Calculated properties

interstitial H in amorphous Ga-Zn oxide (Ga:Zn = 1:1), charge +1, as a hydroxyl whose O is bonded to Ga at 1.88 Å, Zn at 2.12 Å, with the next O 2.42 Å from H by r²SCAN (remark: a learned potential made the glass; this method's wavenumbers just missed their lab check) => calculated harmonic O-H stretch frequency 3684 cm⁻¹, interatomic distance of the O–H bond 0.970 Å, QB(H) 0.61 e
interstitial H in a non-crystalline In-Ga-Zn mixed oxide (In:Ga:Zn = 5:1:6 by moles of metal), charge +1, hydroxyl O bonded to In at 2.24, 2.28 and 2.34 Å, next O at 1.68 Å from H by r²SCAN (remark: a learned potential made the glass; this method's wavenumbers just missed their lab check) => calculated harmonic O-H stretch frequency 3077 cm⁻¹, interatomic distance of the O–H bond 0.996 Å, QB(H) 0.60 e
hydrogen interstitial defect in a-In-Ga-O, In/Ga = 1/1, charge -1, hydroxyl O bonded to In at 2.24, 2.28 and 2.29 Å, next O at 2.07 Å from H by r²SCAN (remark: a learned potential made the glass; this method's wavenumbers just missed their lab check) => calculated harmonic O-H stretch frequency 3548 cm⁻¹, interatomic distance of the O–H bond 0.976 Å, QB(H) 0.59 e
interstitial H in a non-crystalline In-Ga-Zn mixed oxide (In:Ga:Zn = 4:2:3 by moles of metal), q = -1, hydroxyl site: O coordinated by In (2.14 Å), In (2.22 Å), next O 2.12 Å away from H by r²SCAN (remark: a learned potential made the glass; this method's wavenumbers just missed their lab check) => calculated harmonic O-H stretch frequency 3598 cm⁻¹, interatomic distance of the O–H bond 0.974 Å, QB(H) 0.60 e
hydrogen interstitial defect in a-In-Ga-O, In/Ga = 2/1, -1 charge, hydroxyl H on an O linked to Ga at 2.03 Å and In at 2.13, 2.31 Å, next O at 1.35 Å from H by r²SCAN (remark: a learned potential made the glass; this method's wavenumbers just missed their lab check) => calculated harmonic O-H stretch frequency 1958 cm⁻¹, interatomic distance of the O–H bond 1.063 Å, QB(H) 0.64 e
interstitial H in a non-crystalline In-Ga-Zn mixed oxide (In:Ga:Zn = 2:2:1 by moles of metal), q = -1, hydroxyl with O–Ga = 1.90 Å and O–In = 2.26 Å, next O at 2.01 Å from H by r²SCAN (remark: a learned potential made the glass; this method's wavenumbers just missed their lab check) => calculated harmonic O-H stretch frequency 3569 cm⁻¹, interatomic distance of the O–H bond 0.975 Å, QB(H) 0.59 e
hydrogen interstitial in melt-quenched amorphous InGaZnO4 (3 K/ps), q = +1, hydroxyl with O–Ga = 1.88 Å and O–In = 2.18 Å, next O at 1.7 Å from H by r²SCAN (remark: a learned potential made the glass; this method's wavenumbers just missed their lab check) => calculated harmonic O-H stretch frequency 3079 cm⁻¹, interatomic distance of the O–H bond 0.997 Å, QB(H) 0.62 e
interstitial H in a non-crystalline In-Ga-Zn mixed oxide (In:Ga:Zn = 10:1:1 by moles of metal), charge -1, hydroxyl O bonded to In at 2.19, 2.19 and 2.40 Å, next O at 2.0 Å from H by r²SCAN (remark: a learned potential made the glass; this method's wavenumbers just missed their lab check) => calculated harmonic O-H stretch frequency 3609 cm⁻¹, interatomic distance of the O–H bond 0.971 Å, QB(H) 0.59 e
interstitial H in a non-crystalline In-Ga-Zn mixed oxide (In:Ga:Zn = 1:3:6 by moles of metal), q = +1, hydroxyl with O–Ga = 1.87 Å and O–Zn = 2.05 Å, next O at 1.51 Å from H by r²SCAN (remark: a learned potential made the glass; this method's wavenumbers just missed their lab check) => calculated harmonic O-H stretch frequency 2592 cm⁻¹, interatomic distance of the O–H bond 1.022 Å, QB(H) 0.63 e
interstitial H in non-crystalline Ga2O3, charge -1, hydroxyl O bonded to Ga at 1.96, 1.97 and 2.33 Å, next O at 2.57 Å from H by r²SCAN (remark: a learned potential made the glass; this method's wavenumbers just missed their lab check) => calculated harmonic O-H stretch frequency 3740 cm⁻¹, interatomic distance of the O–H bond 0.966 Å, QB(H) 0.61 e
hydrogen interstitial defect in a-In-Zn-O, In/Zn = 5/1, +1 charge, hydroxyl H on an O linked to Zn at 2.02 Å and In at 2.18, 2.37 Å, next O at 1.79 Å from H by r²SCAN (remark: a learned potential made the glass; this method's wavenumbers just missed their lab check) => calculated harmonic O-H stretch frequency 3191 cm⁻¹, interatomic distance of the O–H bond 0.992 Å, QB(H) 0.61 e
hydrogen interstitial defect in a-In-Ga-O, In/Ga = 1/2, +1 charge, hydroxyl H on an O linked to Ga at 1.97 Å and In at 2.21, 2.42 Å, next O at 1.69 Å from H by r²SCAN (remark: a learned potential made the glass; this method's wavenumbers just missed their lab check) => calculated harmonic O-H stretch frequency 3129 cm⁻¹, interatomic distance of the O–H bond 0.995 Å, QB(H) 0.61 e
interstitial H in a non-crystalline In-Ga-Zn mixed oxide (In:Ga:Zn = 4:1:1 by moles of metal), q = -1, hydroxyl site: O coordinated by In (2.14 Å), In (2.21 Å), next O 1.54 Å away from H by r²SCAN (remark: a learned potential made the glass; this method's wavenumbers just missed their lab check) => calculated harmonic O-H stretch frequency 2819 cm⁻¹, interatomic distance of the O–H bond 1.008 Å, QB(H) 0.61 e
interstitial H in amorphous In-Ga-Zn oxide (In:Ga:Zn = 1:1:2), charge -1, as a hydroxyl whose O is bonded to Zn at 1.89 Å, Zn at 1.94 Å, In at 2.29 Å, with the next O 1.56 Å from H by r²SCAN (remark: a learned potential made the glass; this method's wavenumbers just missed their lab check) => calculated harmonic O-H stretch frequency 2924 cm⁻¹, interatomic distance of the O–H bond 1.002 Å, QB(H) 0.64 e
interstitial H in a non-crystalline In-Ga-Zn mixed oxide (In:Ga:Zn = 3:1:2 by moles of metal), +1 charge, hydroxyl H on an O linked to Zn at 1.97 Å and In at 2.31, 2.34 Å, next O at 1.67 Å from H by r²SCAN (remark: a learned potential made the glass; this method's wavenumbers just missed their lab check) => calculated harmonic O-H stretch frequency 3055 cm⁻¹, interatomic distance of the O–H bond 0.998 Å, QB(H) 0.60 e
interstitial H in a non-crystalline In-Ga-Zn mixed oxide (In:Ga:Zn = 1:3:2 by moles of metal), q = +1, hydroxyl with O–Zn = 1.97 Å and O–In = 2.11 Å, next O at 1.89 Å from H by r²SCAN (remark: a learned potential made the glass; this method's wavenumbers just missed their lab check) => calculated harmonic O-H stretch frequency 3345 cm⁻¹, interatomic distance of the O–H bond 0.985 Å, QB(H) 0.62 e
interstitial H in amorphous In-Ga-Zn oxide (In:Ga:Zn = 3:1:1), charge -1, as a hydroxyl whose O is bonded to Zn at 2.12 Å, In at 2.20 Å, In at 2.27 Å, with the next O 1.91 Å from H by r²SCAN (remark: a learned potential made the glass; this method's wavenumbers just missed their lab check) => calculated harmonic O-H stretch frequency 3338 cm⁻¹, interatomic distance of the O–H bond 0.985 Å, QB(H) 0.60 e
hydrogen interstitial defect in a-In-Zn-O, In/Zn = 2/1, q = -1, hydroxyl with O–Zn = 2.02 Å and O–In = 2.17 Å, next O at 2.4 Å from H by r²SCAN (remark: a learned potential made the glass; this method's wavenumbers just missed their lab check) => calculated harmonic O-H stretch frequency 3762 cm⁻¹, interatomic distance of the O–H bond 0.965 Å, QB(H) 0.55 e
interstitial H in amorphous In-Ga-Zn oxide (In:Ga:Zn = 2:1:3), charge -1, as a hydroxyl whose O is bonded to Zn at 1.95 Å, Zn at 2.03 Å, In at 2.40 Å, with the next O 2.23 Å from H by r²SCAN (remark: a learned potential made the glass; this method's wavenumbers just missed their lab check) => calculated harmonic O-H stretch frequency 3670 cm⁻¹, interatomic distance of the O–H bond 0.970 Å, QB(H) 0.59 e
hydrogen interstitial defect in a-In-Zn-O, In/Zn = 1/2, +1 charge, hydroxyl H on an O linked to Zn at 2.00 Å and In at 2.17, 2.24 Å, next O at 1.53 Å from H by r²SCAN (remark: a learned potential made the glass; this method's wavenumbers just missed their lab check) => calculated harmonic O-H stretch frequency 2631 cm⁻¹, interatomic distance of the O–H bond 1.020 Å, QB(H) 0.61 e
hydrogen interstitial defect in a-Ga-Zn-O, Ga/Zn = 1/5, q = +1, hydroxyl with O–Ga = 1.84 Å and O–Zn = 2.03 Å, next O at 1.68 Å from H by r²SCAN (remark: a learned potential made the glass; this method's wavenumbers just missed their lab check) => calculated harmonic O-H stretch frequency 3225 cm⁻¹, interatomic distance of the O–H bond 0.987 Å, QB(H) 0.62 e
interstitial H in a non-crystalline In-Ga-Zn mixed oxide (In:Ga:Zn = 3:2:1 by moles of metal), q = -1, hydroxyl with O–Ga = 1.96 Å and O–In = 2.17 Å, next O at 2.18 Å from H by r²SCAN (remark: a learned potential made the glass; this method's wavenumbers just missed their lab check) => calculated harmonic O-H stretch frequency 3620 cm⁻¹, interatomic distance of the O–H bond 0.973 Å, QB(H) 0.59 e
hydrogen interstitial defect in a-In-Zn-O, In/Zn = 1/3, -1 charge, hydroxyl H on an O linked to Zn at 2.05 Å and In at 2.23, 2.27 Å, next O at 2.15 Å from H by r²SCAN (remark: a learned potential made the glass; this method's wavenumbers just missed their lab check) => calculated harmonic O-H stretch frequency 3600 cm⁻¹, interatomic distance of the O–H bond 0.974 Å, QB(H) 0.60 e
interstitial H in a non-crystalline In-Ga-Zn mixed oxide (In:Ga:Zn = 1:1:4 by moles of metal), charge +1, hydroxyl O bonded to Zn at 2.00, 2.03 and 2.08 Å, next O at 1.64 Å from H by r²SCAN (remark: a learned potential made the glass; this method's wavenumbers just missed their lab check) => calculated harmonic O-H stretch frequency 2967 cm⁻¹, interatomic distance of the O–H bond 1.002 Å, QB(H) 0.62 e
hydrogen interstitial defect in a-In-Ga-O, In/Ga = 1/5, q = -1, hydroxyl site: O coordinated by In (2.13 Å), In (2.23 Å), next O 1.99 Å away from H by r²SCAN (remark: a learned potential made the glass; this method's wavenumbers just missed their lab check) => calculated harmonic O-H stretch frequency 3563 cm⁻¹, interatomic distance of the O–H bond 0.974 Å, QB(H) 0.60 e
interstitial H in amorphous In-Ga-Zn oxide (In:Ga:Zn = 2:1:2), charge +1, as a hydroxyl whose O is bonded to Zn at 2.11 Å, In at 2.28 Å, In at 2.48 Å, with the next O 1.82 Å from H by r²SCAN (remark: a learned potential made the glass; this method's wavenumbers just missed their lab check) => calculated harmonic O-H stretch frequency 3410 cm⁻¹, interatomic distance of the O–H bond 0.982 Å, QB(H) 0.59 e
interstitial H in a non-crystalline In-Ga-Zn mixed oxide (In:Ga:Zn = 2:1:1 by moles of metal), charge +1, hydroxyl O bonded to In at 2.10, 2.17 and 2.48 Å, next O at 1.65 Å from H by r²SCAN (remark: a learned potential made the glass; this method's wavenumbers just missed their lab check) => calculated harmonic O-H stretch frequency 2989 cm⁻¹, interatomic distance of the O–H bond 1.001 Å, QB(H) 0.63 e
hydrogen interstitial defect in a-In-Zn-O, In/Zn = 1/5, q = -1, H attached to an O that binds Zn at 2.03 Å, Zn at 2.04 Å and In at 2.42 Å, with the second-nearest O 1.69 Å from H by r²SCAN (remark: a learned potential made the glass; this method's wavenumbers just missed their lab check) => calculated harmonic O-H stretch frequency 3025 cm⁻¹, interatomic distance of the O–H bond 1.001 Å, QB(H) 0.62 e
hydrogen interstitial defect in a-Ga-Zn-O, Ga/Zn = 2/1, q = -1, hydroxyl with O–Ga = 1.90 Å and O–Zn = 1.95 Å, next O at 1.7 Å from H by r²SCAN (remark: a learned potential made the glass; this method's wavenumbers just missed their lab check) => calculated harmonic O-H stretch frequency 3236 cm⁻¹, interatomic distance of the O–H bond 0.988 Å, QB(H) 0.62 e